Na3Eu2BiS6 (C2/m, monoclinic)
functional: PBEsol
computed Eg: 0.00 eV

Hg3ZnS2Te2 (Pmm2, orthorhombic)
functional: optB88-vdW
average volume per atom: 29.8 Å³ per atom

TiIrPtNi (Pmmm, orthorhombic)
functional: PBEsol
average volume per atom: 13.4 Å³ per atom

KAcTe2 (R-3m)
functional: r2SCAN
Γ-point frequency of the computational cell's topmost phonon branch: 127.6 1/cm

InBiS3 (Cmc21)
functional: rVV10
remark: doubtful
hole effective mass mh* harmonically averaged over directions: 0.831 m_e

Ti6CSb (R-3)
functional: HSE06
elastic constant C33: 257.8 GPa
elastic constant C44: 83.73 GPa
Poisson's ratio (Voigt–Reuss–Hill average): 0.245
longitudinal wave speed cL in a polycrystal: 6.873 km s⁻¹
polycrystalline shear wave velocity: 3.992 km s⁻¹
elastic Debye temperature θD: 523.0 K

Sr2PdPtGe6 (Amm2, orthorhombic)
functional: optB88-vdW
remark: doubtful: it includes the strain energy of another functional's geometry
heat of formation: -0.56 eV atom⁻¹

A15 V3Ir (Pm-3n), +3.6% biaxial strain in the (111) plane, other dimensions held
functional: r²SCAN+D3(BJ)
density of states within about 0.2 eV of the Fermi energy: 0.543 states/eV per atom
energy relative to the unstrained structure: 59.29 meV per atom
half-trace of the in-plane stress tensor (compression negative): 18.31 GPa

SrCaHg2Sn2 (P3m1, trigonal)
functional: PET-OMAD-S (machine-learned potential)
Hill shear modulus: 27.46 GPa
E_Hill: 68.51 GPa
elastic constant C11: 90.33 GPa
elastic constant C12: 43.58 GPa
elastic constant C13: 23.95 GPa
elastic constant C33: 59.40 GPa

Rh3CuNi4 (P4/mmm, tetragonal)
functional: MACE-MPA-0 (machine-learned potential)
average volume per atom: 12.5 Å³ per atom

Cs3Rb3Zn2HgTe3 (Imm2)
functional: PET-OMat-S (machine-learned potential)
Γ-point frequency of the computational cell's topmost phonon branch: 73.50 1/cm
formation energy referenced to the F-43m phases of CsRbHgTe and CsRbZnTe: -0.213 meV per atom

Be2Sn2P3As (C2, monoclinic)
functional: r2SCAN
remark: without LO-TO splitting
highest optical phonon frequency at Γ: 563 1/cm

GaAl4As3Sb2 (R3m, rhombohedral)
functional: PET-OMAD-S (machine-learned potential)
lowest optical phonon frequency at Γ (imaginary shown as negative): 38.74 1/cm
Tr(κL)/3 at 300 K: 23.76 W m⁻¹ K⁻¹
lattice thermal conductivity perpendicular to the c axis at 300 K: 28.23 W m⁻¹ K⁻¹
average lattice thermal conductivity of the isotopically pure crystal at 300 K: 24.05 W m⁻¹ K⁻¹

stannite Cu2ZnSnS4, +3% uniaxial strain along [100]
functional: r2SCAN
unit-cell parameter c: 10.74 Å
ρ: 4.573 g cm⁻³
mean NN distance: 2.325 Å
minimum first-shell coordination distance d_min of Zn: 2.355 Å
distance from Zn to its farthest first-shell neighbor: 2.355 Å
mean ε_trans: -1.143 %
expt.: unstrained Cu2ZnSnS4 (kesterite, I-42m): a = 5.427, c = 10.848 Å (powder, X-ray diffraction), density = 4.54 g/cm³ (powder, measured density, not X-ray, direct density measurement)

BaSi2 (P6/mmm, hexagonal), +1% uniaxial strain along [11-20], other dimensions held
functional: LDA
density of states within about 0.2 eV of the Fermi energy: 0.570 states/eV per atom
mean Fermi velocity ⟨vF⟩: 5.463 10⁵ m/s
energy relative to the unstrained structure: 0.509 meV per atom
tension-positive uniaxial stress: 0.499 GPa

Bi2P2Te4IBr3 (Cm)
functional: rVV10
average volume per atom: 33.1 Å³ per atom